- orthorhombic sodium hydroxide: the RPA on parting layers (on PBEsol's orbitals, with r2SCAN+rVV10's spacing and relaxation) ACFDT-RPA exfoliation energy E_exf 6.6 meV Å⁻²